{"compound": "K3RbBr4", "space_group": "#65", "method": "HSE06+BSE", "refractive index at 589 nm with excitons": 1.809}
{"compound": "Ta4Ti2C3", "space_group": "#156", "method": "GGA-PBEsol", "remark": "without LO-TO splitting", "highest zone-center phonon frequency [cm⁻¹]": 672}
{"compound": "Co2Si", "space_group": "#225", "system": "lattice fixed to that of Ir2Si", "method": "HSE06", "theoretical band gap [eV]": 0.00, "experimental value": "unstrained Co2Si (Pnma): band gap 0 eV (metallic, no gap)"}
{"compound": "BeMg2Zn2Te5", "space_group": "#160", "system": "+1.2% uniaxial deformation along [1-100]", "method": "GGA-PBEsol", "volume [Å³ per atom]": 28.9}